Relaxed structures from a DFT study of C on Sb's site at the Sb core of the 30° Shockley partial in AlSb (F-43m)

They can include metastable forms and reference structures, such as a clean host or a free molecule. Learned potentials proposed many of the starting structures, and made any amorphous part.

The defect in the dipole's cell (Al288CSb287), relaxed in r2SCAN:
576
Lattice="23.3494 -21.4254 1.0394 22.1577 21.4254 -0.9375 0 0 17.4789" pbc="T T T"
Sb 13.617 10.244 -0.4
Al 16.157 11.124 -0.265
Al 31.318 11.189 -0.333
Sb 18.692 6.612 -0.212
Sb 26.314 6.674 -0.181
Al 21.222 7.523 -0.178
Al 28.831 7.571 -0.24
Sb 21.217 10.209 -0.194
Sb 28.812 10.249 -0.246
Al 23.743 11.108 -0.19
Sb 16.187 13.81 -0.237
Sb 23.757 13.789 -0.152
Al 18.725 14.696 -0.162
Al 26.278 14.687 -0.186
Sb 23.864 3.105 -0.091
Al 18.714 3.915 -0.136
Al 26.38 3.998 -0.118
Sb 18.799 17.377 -0.067
Sb 26.317 17.365 -0.102
Al 23.976 0.431 0.041
Al 21.339 18.284 -0.043
Al 15.964 0.221 0.074
C 14.08 -0.489 0.151
Al 29.27 -3.123 0.254
Al 14.133 -2.526 0.262
Sb 31.918 -7.572 0.423
Sb 34.467 -3.914 0.416
Al 11.742 -6.744 0.494
Al 34.448 -6.62 0.524
Sb 11.856 -4.095 0.493
Sb 9.188 -7.571 0.635
Al 6.669 -3.15 0.764
Al 37.027 -3.068 0.908
Sb 6.776 -0.458 0.915
Al 4.314 0.479 1.04
Sb 44.912 -0.459 1.164
Al 42.41 0.453 1.233
Sb 4.634 3.14 1.315
Sb 37.198 -0.406 1.371
Al 7.208 4.002 1.385
Sb 7.255 6.683 1.495
Al 37.581 4.087 1.614
Sb 37.622 6.75 1.656
Al 9.815 7.52 1.7
Al 13.101 0.219 1.775
Sb 12.488 2.918 1.774
Sb 35.075 3.259 1.81
Al 32.588 7.633 1.802
Sb 32.574 10.296 1.826
Al 12.35 11.162 1.762
Al 14.953 3.978 1.933
Sb 14.909 6.661 1.865
Sb 30.096 6.684 1.936
Sb 17.43 10.231 1.931
Al 27.533 11.117 1.945
Sb 10.558 -0.669 1.981
Al 30.157 4.006 2.003
Sb 22.515 6.66 2.013
Al 17.44 7.548 1.955
Al 25.038 7.55 2.002
Sb 25.014 10.226 1.99
Al 19.961 11.12 1.986
Sb 19.982 13.802 2.025
Sb 27.533 13.789 1.979
Al 22.51 14.696 2.041
Sb 32.74 -0.455 2.118
Sb 20.05 3.101 2.065
Sb 27.65 3.106 2.069
Al 22.574 3.985 2.078
Sb 22.571 17.375 2.136
Al 25.099 18.282 2.108
Sb 25.286 -0.46 2.218
Sb 17.588 -0.448 2.198
Al 20.122 0.43 2.197
Al 27.801 0.431 2.181
Sb 20.408 -18.29 2.393
Al 22.931 -17.387 2.354
Sb 22.999 -14.711 2.441
Al 22.989 -6.685 2.449
Sb 22.921 -4.012 2.374
Sb 15.306 -3.892 2.378
Al 17.838 -3.1 2.407
Al 25.444 -3.131 2.38
Al 17.973 -13.786 2.505
Al 25.53 -13.824 2.451
Sb 17.974 -11.113 2.53
Sb 25.552 -11.146 2.483
Al 28.087 -10.265 2.532
Al 20.495 -10.236 2.483
Sb 20.467 -7.564 2.463
Sb 28.076 -7.586 2.502
Al 15.391 -6.588 2.501
Sb 30.567 -4.018 2.481
Al 33.092 -3.081 2.533
Al 30.611 -6.697 2.583
Al 10.43 -3.273 2.586
Al 35.054 0.718 2.622
Sb 33.177 -11.201 2.692
Al 12.939 -10.256 2.668
Sb 12.926 -7.591 2.701
Sb 35.72 -7.562 2.741
Al 7.888 -6.744 2.831
Sb 7.912 -4.084 2.897
Al 38.268 -6.705 2.977
Al 8.252 0.449 2.987
Sb 38.329 -4.022 3.07
Al 40.892 -3.142 3.164
Sb 3.111 -0.46 3.224
Al 0.614 0.459 3.293
Sb 41.158 -0.47 3.398
Al 38.657 0.404 3.509
Sb 8.531 3.074 3.555
Sb 38.807 3.107 3.751
Al 11.138 3.812 3.9
Sb 11.104 6.542 3.896
Al 36.368 7.627 3.858
Al 33.869 4.184 4.004
Sb 33.83 6.825 3.993
Al 13.616 7.532 4.026
Sb 13.615 10.233 3.97
Al 31.311 11.148 4.032
Al 28.829 7.568 4.125
Sb 28.799 10.24 4.121
Al 16.153 11.125 4.104
Sb 16.177 13.813 4.136
Sb 16.249 3.096 4.17
Sb 31.425 3.107 4.176
Al 18.774 3.99 4.235
Al 26.375 3.991 4.246
Sb 18.721 6.668 4.158
Sb 26.313 6.668 4.184
Al 21.249 7.554 4.192
Sb 21.232 10.233 4.173
Al 23.757 11.124 4.178
Sb 23.774 13.804 4.214
Al 18.716 14.696 4.212
Al 26.298 14.699 4.18
Al 31.516 0.409 4.327
Sb 23.86 3.103 4.271
Sb 18.779 17.377 4.314
Sb 26.358 17.38 4.262
Al 21.317 18.282 4.331
Sb 13.873 -0.465 4.402
Sb 21.468 -0.451 4.379
Sb 29.014 -0.465 4.41
Al 16.398 0.422 4.429
Al 23.988 0.429 4.379
Sb 24.18 -18.287 4.534
Al 26.722 -17.389 4.546
Al 21.641 -3.119 4.544
Al 19.15 -17.389 4.593
Sb 26.792 -14.712 4.64
Al 21.737 -13.816 4.633
Sb 24.259 -7.578 4.643
Al 19.198 -6.677 4.647
Sb 19.133 -4.01 4.574
Sb 26.728 -4.024 4.588
Al 14.126 -3.111 4.641
Al 29.256 -3.129 4.631
Sb 19.216 -14.707 4.673
Al 29.336 -13.832 4.708
Sb 21.752 -11.138 4.665
Sb 29.368 -11.148 4.731
Al 24.279 -10.254 4.664
Al 16.709 -10.204 4.712
Sb 16.67 -7.524 4.677
Al 26.79 -6.699 4.673
Sb 14.214 -11.141 4.82
Sb 31.923 -7.57 4.793
Sb 34.486 -3.911 4.782
Al 31.913 -10.269 4.851
Al 11.633 -6.67 4.872
Al 34.455 -6.62 4.891
Sb 11.61 -3.98 4.875
Sb 9.138 -7.61 5.004
Al 6.731 -3.152 5.125
Sb 7.015 -0.471 5.221
Al 35.112 0.718 5.239
Al 37.069 -3.1 5.258
Al 4.48 0.451 5.364
Sb 44.836 -0.458 5.554
Al 42.335 0.457 5.638
Sb 37.432 -0.472 5.72
Sb 4.661 3.124 5.674
Al 7.224 3.991 5.739
Sb 7.265 6.673 5.85
Al 37.606 4.09 5.952
Sb 37.629 6.753 6.024
Al 9.826 7.5 6.048
Sb 35.116 3.237 6.134
Al 12.351 11.16 6.13
Sb 12.416 3.028 6.221
Sb 14.904 6.653 6.243
Al 32.578 7.632 6.206
Sb 32.566 10.289 6.211
Al 14.958 3.966 6.329
Al 30.143 4.006 6.341
Sb 30.086 6.682 6.305
Al 17.439 7.551 6.328
Sb 17.429 10.233 6.3
Al 27.531 11.11 6.317
Sb 20.075 3.112 6.435
Sb 27.637 3.104 6.438
Al 22.594 3.994 6.45
Sb 22.526 6.669 6.383
Al 25.046 7.552 6.37
Sb 25.013 10.226 6.36
Al 19.963 11.121 6.355
Sb 19.986 13.801 6.39
Sb 27.521 13.78 6.356
Al 22.514 14.697 6.406
Sb 32.954 -0.395 6.474
Sb 22.579 17.377 6.493
Al 25.105 18.287 6.462
Sb 17.747 -0.456 6.593
Sb 25.242 -0.463 6.597
Al 20.244 0.441 6.574
Al 27.749 0.428 6.575
Al 22.92 -17.385 6.728
Sb 22.914 -4.011 6.745
Al 12.694 0.4 6.723
Sb 20.392 -18.286 6.769
Sb 22.993 -14.708 6.813
Al 25.525 -13.816 6.824
Sb 20.461 -7.567 6.836
Al 22.983 -6.685 6.82
Sb 15.375 -4.025 6.825
Sb 30.59 -3.997 6.846
Al 17.877 -3.125 6.757
Al 25.436 -3.132 6.752
Al 17.976 -13.779 6.867
Sb 17.969 -11.104 6.893
Sb 25.552 -11.138 6.854
Al 28.09 -10.257 6.905
Al 20.493 -10.238 6.854
Sb 28.084 -7.575 6.873
Al 15.425 -6.693 6.896
Al 33.122 -3.046 6.89
Al 12.935 -10.282 7.007
Sb 12.926 -7.623 6.998
Al 30.624 -6.684 6.952
Sb 33.183 -11.216 7.052
Sb 35.716 -7.564 7.113
Al 7.874 -6.764 7.212
Al 10.389 -3.278 7.178
Sb 7.876 -4.105 7.305
Al 38.262 -6.703 7.358
Sb 38.311 -4.017 7.467
Al 40.871 -3.133 7.547
Sb 3.147 -0.453 7.52
Al 0.646 0.46 7.611
Al 8.025 0.475 7.551
Sb 10.397 -0.663 7.797
Sb 41.067 -0.453 7.82
Al 38.557 0.478 7.967
Sb 8.479 3.102 7.957
Sb 38.789 3.156 8.135
Al 36.362 7.624 8.228
Al 11.077 3.896 8.339
Al 33.865 4.058 8.349
Sb 11.079 6.599 8.294
Sb 13.617 10.238 8.341
Sb 33.852 6.729 8.354
Al 13.614 7.539 8.403
Al 31.295 11.142 8.406
Sb 31.387 3.132 8.535
Sb 18.729 6.679 8.529
Al 28.823 7.553 8.5
Sb 21.23 10.236 8.545
Sb 28.791 10.225 8.494
Al 16.157 11.124 8.476
Al 23.755 11.121 8.549
Sb 16.187 13.809 8.503
Al 31.591 0.467 8.616
Sb 16.276 3.108 8.552
Sb 23.864 3.103 8.649
Al 18.798 4.004 8.603
Al 26.379 3.992 8.621
Sb 26.308 6.666 8.559
Al 21.256 7.559 8.562
Sb 23.759 13.799 8.587
Al 18.726 14.696 8.578
Al 26.278 14.689 8.553
Sb 26.309 17.364 8.637
Sb 29.078 -0.454 8.745
Sb 18.799 17.377 8.672
Al 21.339 18.285 8.696
Sb 21.479 -0.452 8.799
Al 16.566 0.449 8.791
Al 23.99 0.429 8.78
Sb 24.19 -18.287 8.894
Al 26.733 -17.392 8.904
Al 21.643 -3.123 8.923
Sb 14.105 -0.482 8.877
Al 19.147 -17.375 8.972
Sb 19.209 -14.692 9.047
Sb 26.799 -14.715 9
Al 21.734 -13.812 9.006
Sb 21.751 -11.135 9.037
Al 24.279 -10.249 9.035
Sb 24.259 -7.572 9.013
Al 19.194 -6.683 9.024
Al 26.791 -6.691 9.04
Sb 19.131 -4.011 8.956
Sb 26.734 -4.014 8.955
Al 14.146 -3.162 9.03
Al 29.265 -3.122 8.992
Al 29.346 -13.846 9.073
Sb 29.37 -11.159 9.097
Al 16.707 -10.24 9.099
Sb 16.677 -7.57 9.088
Sb 14.191 -11.132 9.195
Al 31.917 -10.287 9.218
Sb 31.921 -7.583 9.162
Al 11.69 -6.864 9.233
Sb 11.717 -4.237 9.238
Sb 34.466 -3.916 9.156
Al 34.449 -6.624 9.264
Sb 9.139 -7.63 9.375
Al 6.657 -3.153 9.504
Al 37.028 -3.069 9.647
Sb 6.716 -0.461 9.667
Al 4.268 0.483 9.781
Sb 44.914 -0.458 9.903
Al 42.412 0.454 9.971
Sb 37.2 -0.406 10.111
Sb 4.628 3.139 10.06
Al 7.205 3.999 10.143
Sb 7.253 6.679 10.239
Al 37.581 4.088 10.355
Sb 37.621 6.752 10.399
Al 9.814 7.506 10.461
Al 32.585 7.621 10.544
Al 12.351 11.157 10.504
Sb 12.455 3.051 10.594
Sb 35.074 3.259 10.55
Sb 14.914 6.669 10.614
Sb 32.568 10.281 10.568
Sb 10.455 -0.674 10.731
Al 14.979 3.987 10.712
Al 30.154 4 10.745
Sb 30.092 6.677 10.678
Al 17.446 7.56 10.702
Al 25.044 7.553 10.745
Sb 17.432 10.241 10.674
Sb 25.013 10.228 10.731
Al 19.964 11.126 10.729
Al 27.532 11.113 10.687
Sb 27.525 13.785 10.72
Sb 20.069 3.11 10.813
Sb 27.646 3.103 10.812
Al 22.589 3.993 10.823
Sb 22.523 6.668 10.756
Sb 19.983 13.806 10.767
Al 22.511 14.698 10.783
Sb 32.738 -0.455 10.856
Al 27.792 0.429 10.927
Sb 22.57 17.377 10.877
Al 25.096 18.282 10.851
Sb 17.722 -0.45 11.039
Sb 25.274 -0.458 10.974
Al 20.225 0.44 10.989
Sb 20.407 -18.288 11.13
Al 22.931 -17.386 11.093
Sb 22.92 -4.008 11.121
Al 17.877 -3.121 11.142
Al 25.443 -3.13 11.123
Al 12.84 0.432 11.066
Sb 22.998 -14.71 11.18
Al 25.53 -13.824 11.189
Sb 25.551 -11.145 11.221
Al 20.491 -10.237 11.227
Sb 20.462 -7.565 11.212
Sb 28.074 -7.585 11.239
Al 22.985 -6.683 11.193
Sb 15.376 -4.023 11.232
Sb 30.565 -4.019 11.217
Al 17.97 -13.779 11.251
Sb 17.966 -11.103 11.287
Al 28.087 -10.265 11.269
Al 15.42 -6.691 11.289
Al 30.611 -6.7 11.318
Al 33.09 -3.08 11.271
Sb 33.179 -11.212 11.438
Al 12.935 -10.279 11.413
Sb 12.922 -7.619 11.447
Al 10.413 -3.286 11.355
Al 35.054 0.718 11.36
Sb 35.72 -7.566 11.481
Al 7.879 -6.755 11.575
Sb 7.896 -4.093 11.639
Al 38.268 -6.707 11.718
Al 8.183 0.449 11.741
Sb 38.33 -4.024 11.809
Al 40.893 -3.143 11.904
Sb 3.103 -0.461 11.979
Al 0.608 0.459 12.04
Sb 41.161 -0.471 12.138
Al 38.66 0.403 12.248
Sb 8.535 3.07 12.311
Sb 38.808 3.106 12.49
Al 36.368 7.627 12.604
Al 33.87 4.184 12.745
Sb 11.094 6.549 12.683
Sb 33.831 6.825 12.738
Sb 13.614 10.231 12.714
Al 11.141 3.819 12.771
Al 13.611 7.53 12.78
Al 31.311 11.145 12.773
Sb 16.246 3.093 12.942
Sb 31.426 3.107 12.917
Sb 18.72 6.666 12.901
Sb 26.313 6.667 12.929
Al 21.248 7.552 12.934
Al 28.828 7.566 12.867
Sb 21.231 10.232 12.916
Sb 28.798 10.239 12.863
Al 16.152 11.124 12.85
Al 23.757 11.123 12.921
Sb 16.176 13.813 12.878
Al 26.297 14.698 12.924
Sb 23.86 3.103 13.02
Al 18.772 3.987 12.98
Al 26.375 3.991 12.991
Sb 23.773 13.803 12.956
Al 18.716 14.695 12.954
Sb 26.357 17.378 13.005
Al 31.517 0.409 13.068
Sb 18.779 17.376 13.056
Al 21.317 18.281 13.074
Sb 29.015 -0.465 13.151
Sb 21.469 -0.449 13.199
Al 16.407 0.419 13.21
Al 23.989 0.43 13.154
Sb 24.176 -18.287 13.274
Al 19.15 -17.389 13.332
Al 26.718 -17.387 13.29
Sb 19.136 -4.006 13.333
Sb 26.728 -4.024 13.33
Al 21.645 -3.119 13.298
Sb 19.216 -14.707 13.414
Sb 26.79 -14.71 13.38
Al 21.737 -13.816 13.373
Sb 21.752 -11.138 13.407
Al 24.279 -10.254 13.403
Sb 24.259 -7.578 13.383
Al 19.198 -6.674 13.399
Al 26.79 -6.699 13.411
Al 14.127 -3.123 13.42
Al 29.256 -3.13 13.37
Sb 13.888 -0.469 13.435
Al 29.334 -13.831 13.451
Sb 29.367 -11.146 13.469
Al 16.708 -10.199 13.486
Sb 31.922 -7.567 13.529
Sb 16.669 -7.518 13.497
Sb 34.486 -3.911 13.519
Sb 14.214 -11.141 13.572
Al 31.911 -10.265 13.59
Al 11.63 -6.674 13.611
Al 34.455 -6.619 13.629
Sb 11.607 -3.984 13.629
Sb 9.136 -7.614 13.745
Al 6.729 -3.154 13.873
Al 37.068 -3.101 13.996
Sb 7.012 -0.475 13.992
Al 35.113 0.717 13.977
Al 4.48 0.451 14.119
Sb 44.836 -0.459 14.302
Al 42.335 0.454 14.38
Sb 4.658 3.126 14.416
Sb 37.433 -0.473 14.458
Al 7.221 3.993 14.485
Sb 7.262 6.678 14.593
Al 37.607 4.089 14.692
Sb 37.631 6.752 14.767
Al 9.815 7.528 14.808
Sb 35.118 3.236 14.874
Al 32.581 7.642 14.949
Al 12.35 11.166 14.87
Sb 12.464 2.843 15.043
Sb 14.897 6.636 14.986
Sb 30.09 6.689 15.047
Sb 17.427 10.222 15.042
Sb 32.572 10.302 14.953
Al 14.918 3.945 15.104
Al 30.146 4.011 15.082
Sb 22.517 6.66 15.125
Al 17.428 7.536 15.073
Al 25.04 7.548 15.113
Sb 25.012 10.223 15.101
Al 19.958 11.114 15.098
Al 27.532 11.111 15.06
Sb 19.985 13.796 15.132
Sb 27.526 13.781 15.098
Al 22.513 14.694 15.148
Sb 32.958 -0.395 15.212
Sb 20.056 3.1 15.182
Sb 27.642 3.106 15.18
Al 22.579 3.984 15.195
Sb 22.58 17.374 15.235
Al 25.107 18.286 15.205
Al 27.759 0.431 15.321
Sb 25.255 -0.463 15.353
Al 20.142 0.432 15.368
Sb 20.392 -18.289 15.507
Al 22.919 -17.386 15.468
Sb 22.917 -4.013 15.494
Al 17.847 -3.098 15.493
Al 25.438 -3.133 15.496
Sb 17.611 -0.439 15.453
Sb 22.994 -14.709 15.552
Al 17.979 -13.783 15.612
Al 25.524 -13.815 15.563
Sb 17.975 -11.11 15.649
Sb 25.553 -11.138 15.592
Al 28.09 -10.256 15.643
Al 20.496 -10.235 15.598
Sb 20.464 -7.563 15.585
Sb 28.086 -7.575 15.61
Al 22.986 -6.686 15.563
Sb 30.592 -3.995 15.584
Al 33.123 -3.046 15.629
Sb 12.927 -7.597 15.746
Al 30.624 -6.681 15.689
Al 15.395 -6.59 15.689
Sb 15.32 -3.894 15.673
Sb 33.177 -11.196 15.797
Al 12.938 -10.26 15.753
Sb 35.715 -7.559 15.852
Al 10.398 -3.272 15.945
Al 7.881 -6.76 15.956
Sb 7.885 -4.104 16.045
Al 13.024 0.182 16.015
Al 38.261 -6.701 16.099
Sb 38.311 -4.016 16.207
Al 40.87 -3.133 16.287
Sb 3.154 -0.454 16.273
Al 8.105 0.491 16.285
Al 0.652 0.459 16.358
Sb 10.475 -0.667 16.57
Sb 41.065 -0.453 16.56
Al 38.555 0.477 16.707
Sb 8.509 3.123 16.688
Sb 38.789 3.154 16.875
Sb 11.085 6.6 17.026
Al 36.364 7.631 16.967
Al 11.128 3.894 17.061
Al 33.869 4.062 17.088
Sb 33.855 6.735 17.094
Al 13.612 7.547 17.137
Sb 16.191 2.959 17.291
Sb 31.392 3.134 17.274
Al 31.601 0.47 17.355
Sb 21.462 -0.454 17.539
Sb 29.091 -0.454 17.485
Sb 24.189 -18.288 17.634
Al 26.73 -17.391 17.644
Al 19.149 -17.383 17.711
Sb 26.796 -14.714 17.741
Al 21.737 -13.814 17.746
Sb 19.109 -3.994 17.696
Sb 26.74 -4.016 17.696
Al 21.626 -3.125 17.663
Sb 19.215 -14.702 17.786
Al 29.342 -13.842 17.812
Sb 29.368 -11.155 17.837
Sb 21.757 -11.137 17.776
Al 24.283 -10.251 17.775
Al 16.703 -10.22 17.839
Sb 24.266 -7.575 17.752
Sb 16.671 -7.544 17.83
Al 19.19 -6.663 17.764
Al 26.796 -6.693 17.78
Sb 14.192 -11.123 17.935
Al 31.911 -10.271 17.959
